Calculated properties

r²SCAN run on orthorhombic WMnP (Pnma) finished: formation energy = -0.31 eV per atom